Within ωB97M-V/C-PCM//B3LYP-D4, the aqueous Ge–Si oxidation reaction between H2O2 and the GeH(SiH3)(OH)–SiH3 molecular cluster model of SiGe (multistep oxidation in 1 M etchant with 3 extra explicit solvent waters) (remark: this method missed its lab check) is found to have a Gibbs free energy of the reactant complex relative to the separated reactants at 25 °C of 17.8 kJ/mol, a Gibbs free energy of the first transition state (Si-O bond formation and 2 H transfers) relative to the separated reactants at 25 °C of 83.4 kJ/mol, a Gibbs free energy of the first intermediate (bond intact) relative to the separated reactants at 25 °C of 53.8 kJ/mol, a ΔG‡(TS2) with respect to the separated reactants for Ge–Si bond scission at 25 °C of 84.7 kJ/mol, a ΔG(INT2) vs. separated reactants (bond broken, site left vacant, 25 °C) of 44.6 kJ/mol and a Gibbs energy of the third transition state relative to the separated reactants (Ge-O forms and O-O breaks, 25 °C) of 77.0 kJ/mol.
Within PBE0-D3(BJ)/SMD//B3LYP-D4, the reaction GeH2F-GeH3 + HF2⁻ (Ge-Ge cleavage, aqueous, Ge cluster model) (3 extra explicit H2O, [etchant] = 1 M, associative pathway) (remark: this method missed its lab check) is found to have a Gibbs free energy of the reactant complex relative to the separated reactants at 25 °C of 30.9 kJ/mol, a free energy of intermediate 1 (adduct) at 25 °C with respect to the separated reactants of 32.6 kJ/mol, a Gibbs energy of the second transition state relative to the separated reactants (Ge-F forms, Ge-Ge breaks and H transfer, 25 °C) of 135.4 kJ/mol, a relative Gibbs energy ΔG of INT2 (bond cleaved, incoming group bound to the central atom, 25 °C, separated reactants as zero) of 122.8 kJ/mol, a ΔG(separated reactants → H-transfer TS3) at 25 °C of 124.4 kJ/mol and a Gibbs free energy of the product complex relative to the separated reactants at 25 °C of 18.4 kJ/mol.
Within LC-ωPBE-D3(BJ)/SMD//B3LYP-D4, the aqueous cleavage of the Si-N bond of Si(NH2)3-NHSiH3 (a cluster model of silicon nitride) by water (helped by ethylenediamine) (3 further explicit waters, etchant at 1 mol/L, associative path) (remark: this method missed its lab check) is found to have a Gibbs free energy of the reactant complex relative to the separated reactants at 25 °C of 14.9 kJ/mol, a Gibbs energy of activation Δ‡G for TS1 measured from the isolated reactants (formation of the Si-O bond, 25 °C) of 65.5 kJ/mol, a free energy of intermediate 1 (adduct) at 25 °C with respect to the separated reactants of 58.9 kJ/mol, a TS2 free energy referenced to the free reactants (H-transfer step, T = 25 °C) of 57.8 kJ/mol, a second-intermediate free energy referenced to the free reactants (adduct, 25 °C) of 57.1 kJ/mol and a ΔG(separated reactants → H-transfer TS3) at 25 °C of 52.4 kJ/mol.
Within r2SCAN-D4/SMD//B3LYP-D4, the aqueous cleavage of the Ti-N bond of Ti(NH2)3-NHTi(NH2)3 (a cluster model of a nitrogen-rich nitride of Ti) by HF with H3O⁺ (pathway with the new ligand coordinating to the metal first, 3 additional explicit waters, preformed etchant complex at 1 mol/L) (remark: this method missed its lab check; includes the metal's uptake of water; the metal may hold too few waters; forms with a further bridge, which can be much lower, were left out) is found to have a Gibbs free energy of the reactant complex relative to the separated reactants at 25 °C of -523.3 kJ/mol, a Gibbs energy of activation Δ‡G for TS1 measured from the isolated reactants (formation of the Ti-F bond, 25 °C) of -486.1 kJ/mol, a G_rel of the 1st intermediate (intact bond, new metal-bound group other than H2O, T = 25 °C, referenced to separated reactants) of -561.5 kJ/mol, a G_rel of the 2nd TS (2 H transfers, T = 25 °C, zero at isolated reactants) of -463.1 kJ/mol, a second-intermediate free energy referenced to the free reactants (bond not yet broken, entering group other than water bonded to the metal, 25 °C) of -499.0 kJ/mol and a Gibbs free energy of the product complex relative to the separated reactants at 25 °C of -603.6 kJ/mol.
Within PBE0-D3(BJ)/SMD//B3LYP-D4, the breaking of the Si-N bond by H2F3⁻(aq) in SiN_x modeled as the cluster Si(NH2)3-NH2 (3 extra explicit H2O, [etchant] = 1 M, associative pathway) (remark: this method missed its lab check) is found to have a Gibbs free energy of the reactant complex relative to the separated reactants at 25 °C of -10.5 kJ/mol, a Gibbs energy of activation Δ‡G for TS1 measured from the isolated reactants (formation of the Si-F bond, 25 °C) of 13.4 kJ/mol, a relative Gibbs energy of the intermediate adduct (25 °C, separated reactants taken as zero) of -43.1 kJ/mol, a Gibbs energy of the Si–N cleavage/H-transfer transition state TS2 at 25 °C relative to the reactants at infinite separation of -18.4 kJ/mol and a Gibbs free energy of the product complex relative to the separated reactants at 25 °C of -81.9 kJ/mol.
ethylenediamine-assisted hydrolysis of the Si–N bond in the silicon nitride cluster model Si(OH)3-NHSiH3 in aqueous solution (3 extra explicit H2O, [etchant] = 1 M, associative pathway) was studied in LC-ωPBE-D3(BJ)/SMD//B3LYP-D4 (remark: this method missed its lab check), where its Gibbs free energy of the reactant complex relative to the separated reactants at 25 °C equals 1.1 kJ/mol, its relative Gibbs energy of TS1 (Si-O bond forming and H transfer, 25 °C, separated reactants taken as zero) equals 52.9 kJ/mol, its free energy of intermediate 1 (adduct) at 25 °C with respect to the separated reactants equals 33.0 kJ/mol, its TS2 free energy referenced to the free reactants (H-transfer step, T = 25 °C) equals 62.8 kJ/mol, its second-intermediate free energy referenced to the free reactants (adduct, 25 °C) equals 25.1 kJ/mol and its ΔG(separated reactants → Si-N cleavage TS3) at 25 °C equals 30.6 kJ/mol.
Within ωB97M-V/SMD//B3LYP-D4, the aqueous cleavage of the Si-N bond of Si(OSi(OH)3)(OH)2-NHSiH3 (a cluster model of nitride with silica on it) by water (helped by H3PO4) (3 extra explicit H2O, [etchant] = 1 M, associative pathway) (remark: this method missed its lab check) is found to have a Gibbs free energy of the reactant complex relative to the separated reactants at 25 °C of 15.7 kJ/mol, a Gibbs energy of activation Δ‡G for TS1 measured from the isolated reactants (formation of the Si-O bond, 25 °C) of 39.1 kJ/mol, a relative Gibbs energy of the intermediate adduct (25 °C, separated reactants taken as zero) of 23.1 kJ/mol, a Gibbs energy of the Si–N cleavage/H-transfer transition state TS2 at 25 °C relative to the reactants at infinite separation of 37.2 kJ/mol and a Gibbs free energy of the product complex relative to the separated reactants at 25 °C of -38.0 kJ/mol.
Within ωB97M-V/C-PCM//B3LYP-D4, the H2PO4⁻-assisted Si–O hydrolysis step in the aqueous etching of SiO2 (modeled by the Si(OSiH3)(OH)2-OSiH3 cluster) (3 extra explicit H2O, [etchant] = 1 M, associative pathway) (remark: this method missed its lab check) is found to have a Gibbs free energy of the reactant complex relative to the separated reactants at 25 °C of 9.6 kJ/mol, a Gibbs energy of activation Δ‡G for TS1 measured from the isolated reactants (formation of the Si-O bond, 25 °C) of 58.8 kJ/mol, a free energy of intermediate 1 (adduct) at 25 °C with respect to the separated reactants of 48.7 kJ/mol, a second-intermediate free energy referenced to the free reactants (adduct, 25 °C) of 46.7 kJ/mol, a TS3 free energy vs. free reactants (H transfer with Si-O bond rupture, 25 °C) of 54.0 kJ/mol and a Gibbs free energy of the product complex relative to the separated reactants at 25 °C of 22.9 kJ/mol.
the aqueous oxidation of the Si-Si bond of Si(SiH3)F2-SiH3 (a cluster model of silicon) by Br2 (3 further explicit waters, etchant at 1 mol/L, one-step oxidation) was studied in PBE0-D3(BJ)/SMD//B3LYP-D4 (remark: this method missed its lab check), where its Gibbs free energy of the reactant complex relative to the separated reactants at 25 °C equals 28.3 kJ/mol, its Gibbs energy of the transition state relative to the separated reactants (Si-O forms, Si-Br forms, Si-Si breaks, Br-Br breaks and H transfer, 25 °C) equals 72.7 kJ/mol and its Gibbs free energy of the product complex relative to the separated reactants at 25 °C equals -310.2 kJ/mol.
Within PBE0-D3(BJ)/SMD//B3LYP-D4, aqueous-phase splitting of the Ga(OH)2(H2O)-OZn(OH)(H2O)2 cluster at its Ga-O linkage by HF (model for IGZO, ITO and other In, Ga, Zn or Sn oxides) (explicit solvation by 3 further H2O, 1 mol dm⁻³ etchant, mechanism in which the metal first coordinates the new ligand) (remark: this method missed its lab check; includes the metal's uptake of water; the metal may hold too few waters; forms with a further bridge, which can be much lower, were left out) is found to have a Gibbs free energy of the reactant complex relative to the separated reactants at 25 °C of -29.5 kJ/mol, a Gibbs energy of activation Δ‡G for TS1 measured from the isolated reactants (formation of the Ga-F bond, 25 °C) of 2.0 kJ/mol, a Gibbs free energy of the intermediate (bond intact, new non-water ligand on the metal) relative to the separated reactants at 25 °C of -25.0 kJ/mol, a ΔG‡(TS2) with respect to the separated reactants for Ga–O bond scission at 25 °C of 0.5 kJ/mol and a Gibbs free energy of the product complex relative to the separated reactants at 25 °C of -18.6 kJ/mol.
the aqueous cleavage of the Si-Si bond of Si(OSiH3)3-SiH3 (a cluster model of silicon under its native oxide) by F⁻ (3 further explicit waters, etchant at 1 mol/L, associative path) was studied in ωB97M-V/SMD//B3LYP-D4 (remark: this method missed its lab check), where its Gibbs free energy of the reactant complex relative to the separated reactants at 25 °C equals 46.3 kJ/mol, its free energy of intermediate 1 (adduct) at 25 °C with respect to the separated reactants equals 28.0 kJ/mol, its G_rel of the second TS (Si–Si bond rupture, 25 °C, zero at the isolated reactants) equals 61.3 kJ/mol, its relative Gibbs energy ΔG of INT2 (bond cleaved, incoming group bound to the central atom, 25 °C, separated reactants as zero) equals 41.2 kJ/mol, its ΔG(separated reactants → H-transfer TS3) at 25 °C equals 64.8 kJ/mol and its Gibbs free energy of the product complex relative to the separated reactants at 25 °C equals -87.4 kJ/mol.
Within PBE0-D3(BJ)/SMD//B3LYP-D4, the aqueous cleavage of the Si-Cl bond of Si(OSiH3)3-Cl (a cluster model of SiO2 with leftover Cl) by F⁻ (3 extra explicit H2O, [etchant] = 1 M, associative pathway) (remark: this method missed its lab check) is found to have a Gibbs free energy of the reactant complex relative to the separated reactants at 25 °C of 44.2 kJ/mol, a relative Gibbs energy of the intermediate adduct (25 °C, separated reactants taken as zero) of 8.4 kJ/mol, a ΔG‡(TS2) with respect to the separated reactants for Si–Cl bond scission at 25 °C of 19.3 kJ/mol and a Gibbs free energy of the product complex relative to the separated reactants at 25 °C of -39.9 kJ/mol.
the aqueous cleavage of the Sn-O bond of Sn(CH3)(OH)2-OSn(OH)2CH3 (a cluster model of a tin-oxo resist) by two HF (pathway with the new ligand coordinating to the metal first, 3 additional explicit waters, preformed etchant complex at 1 mol/L) was studied in ωB97M-V/SMD//B3LYP-D4 (remark: this method missed its lab check; includes the metal's uptake of water; the metal may hold too few waters; forms with a further bridge, which can be much lower, were left out), where its Gibbs free energy of the reactant complex relative to the separated reactants at 25 °C equals -27.4 kJ/mol, its Gibbs energy of activation Δ‡G for TS1 measured from the isolated reactants (formation of the Sn-F bond, 25 °C) equals 6.8 kJ/mol, its G_rel of the 1st intermediate (intact bond, new metal-bound group other than H2O, T = 25 °C, referenced to separated reactants) equals -23.6 kJ/mol, its second-intermediate free energy referenced to the free reactants (bond not yet broken, entering group other than water bonded to the metal, 25 °C) equals -48.0 kJ/mol, its G_rel of intermediate 3 (bond intact, new non-H2O ligand on metal, zero at separated reactants, 25 °C) equals -73.0 kJ/mol and its ΔG‡ of TS4 measured from the separated reactants at 25 °C (step with 3 H transfers) equals -41.6 kJ/mol.
Within DLPNO-CCSD(T)/CBS//B3LYP-D4 plus ωB97M-V/SMD solvation, rupture of the silicon–carbon bond of the low-k organosilicate model compound SiF3-CH3 by the F⁻ anion in an aqueous medium (3 extra explicit H2O, [etchant] = 1 M, associative pathway) (remark: this method missed its lab check) is found to have a Gibbs free energy of the reactant complex relative to the separated reactants at 25 °C of 37.5 kJ/mol, a Gibbs energy of the first transition state relative to the separated reactants (Si-F forms and Si-O forms, 25 °C) of 98.1 kJ/mol, a relative Gibbs energy of the intermediate adduct (25 °C, separated reactants taken as zero) of 26.1 kJ/mol, a Gibbs free energy of TS2 (Si–C bond cleavage with H transfer) relative to the separated reactants at 25 °C of 133.6 kJ/mol and a Gibbs free energy of the product complex relative to the separated reactants at 25 °C of -104.8 kJ/mol.
the etch reaction in which H3PO4 in water breaks the Zn-O bond of Zn(OH)(H2O)2-OIn(OH)2(H2O) (a cluster mimicking IGZO, ITO or another oxide of In, Ga, Zn or Sn) (explicit solvation by 3 further H2O, 1 mol dm⁻³ etchant, mechanism in which the metal first coordinates the new ligand) was studied in ωB97M-V/SMD//B3LYP-D4 (remark: this method missed its lab check; includes the metal's uptake of water; the metal may hold too few waters; forms with a further bridge, which can be much lower, were left out), where its Gibbs free energy of the reactant complex relative to the separated reactants at 25 °C equals -45.0 kJ/mol, its Gibbs energy of activation Δ‡G for TS1 measured from the isolated reactants (formation of the Zn-O bond, 25 °C) equals -40.7 kJ/mol, its Gibbs free energy of the intermediate (bond intact, new non-water ligand on the metal) relative to the separated reactants at 25 °C equals -76.0 kJ/mol, its ΔG‡(TS2) with respect to the separated reactants for Zn–O bond scission at 25 °C equals -42.7 kJ/mol and its Gibbs free energy of the product complex relative to the separated reactants at 25 °C equals -57.0 kJ/mol.
the aqueous cleavage of the Si-O bond of SiF3-OSi(CH3)3 (a cluster model of a silylated oxide or low-k film) by HF with H3O⁺ (extra explicit H2O: 3, etchant: 1 mol/L, preassociated, mechanism: associative) was studied in ωB97M-V/SMD//B3LYP-D4 (remark: this method missed its lab check), where its Gibbs free energy of the reactant complex relative to the separated reactants at 25 °C equals 33.8 kJ/mol, its relative Gibbs energy of TS1 (Si-F bond forming and H transfer, 25 °C, separated reactants taken as zero) equals 53.8 kJ/mol, its free energy of intermediate 1 (adduct) at 25 °C with respect to the separated reactants equals 32.0 kJ/mol, its TS2 free energy referenced to the free reactants (H-transfer step, T = 25 °C) equals 32.2 kJ/mol, its second-intermediate free energy referenced to the free reactants (adduct, 25 °C) equals 22.4 kJ/mol and its Gibbs free energy of TS3 (Si-O bond formation) relative to the separated reactants at 25 °C equals 30.6 kJ/mol.